rhombohedral PbCN2 (R-3m) was studied in r²SCAN+rVV10, where its density equals 6.02 g/cm³, its energy above competing phases equals 92 meV/atom and its cohesive energy equals 5.03 eV/atom. Measurements on PbCN2 (Pnma) find a density of 6.6 g/cm³ (293 K).
Within HSE06, monoclinic Sn5TiSr4O16 (Cm) (carriers: electrons) is found to have a least vertical distance from the electrons' band to the next, near its edge, in HSE06, up to 5 eV of 0.53 eV.
monoclinic MoGdO4F (P21/c) was studied in r²SCAN+U (remark: the magnetic order is undecided), where its largest atomic moment equals 6.86 μB, its magnetisation equals 0.00 T and its lead of parallel spins over the best other order equals 0.0 meV per magnetic atom.
tetragonal In2ZnSe4 (100) (I-4) was studied in the study of adsorption in HSE06 (starting from r²SCAN+rVV10's structures), where its adsorption energy of H by HSE06 equals 0.34 eV.
Within r2SCAN, orthorhombic HfGe (110) (Pnma) is found to have a work function of 3.7 eV.
Within a hydrogen-like model (on r²SCAN's band mass), H in an interstitial position in orthorhombic ordered Sn0.5Ge0.5O2 (Cmmm) (remark: a hydrogen-like estimate) is found to have a defect's donor level, below the conduction-band bottom of 0.02 eV and a defect's deepest level, from the nearer band edge of 0.02 eV.
Within DD-RSH-CAM with spin-orbit coupling, tetragonal InO (I4/mmm) is found to have a computed band gap of 2.3 eV.
Within r2SCAN, orthorhombic Y5Si3N9 (110) (Cmce) is found to have an ionization energy of 4.6 eV.
Within r2SCAN, hexagonal GaInZn2O5 (P63/mmc) is found to have an electronic permittivity by r2SCAN of 4.05.
triclinic Ga2Sr3O6 (101) (P1) was studied in r²SCAN+rVV10, where its surface energy equals 1.1 J/m2.
Within r2SCAN, tetragonal Pt4Rh5 (I4/mmm) (remark: the magnetic order is undecided) is found to have a largest atomic moment of 0.63 μB, a magnetisation of 0.35 T, a size of the spin polarisation at Fermi level of 31 % and a lead of parallel spins over the best other order of 2 meV per magnetic atom.
Within r2SCAN, tetragonal AuAg2Mg (I4/mmm) is found to have a volume of 17 Å³/atom.
orthorhombic Sn4Rh3 (Pnma) was studied in r2SCAN, where its net magnetic moment equals 0.0 μB/atom.
Within PBEsol, the (114) surface of SrAg2Au (I4/mmm) (remark: perhaps lowered by a distortion) is found to have a surface energy of 0.5 J/m2.
Within r²SCAN+rVV10, chalcopyrite GaCuSe2 is found to have an elongation of the equilibrium shape of 1.17, a flatness of the equilibrium shape of 1, a share of the equilibrium shape on its main form of face of 45 %, a mean surface energy of the equilibrium shape of 0.60 J/m², a formation energy of a 5 nm particle of -0.456 eV per atom and a sphericity of the equilibrium shape of 0.92.
The (100) surface of NaRuAs (P4/nmm) was studied in RPBE, where its adsorption energy of C by RPBE equals 1.96 eV, its adsorption energy of O by RPBE equals -0.39 eV and its adsorption energy of C less that of O by RPBE equals 2.34 eV.